Al₆N₅As (P31m); HSE06; conduction-band effective mass: 0.28 m_e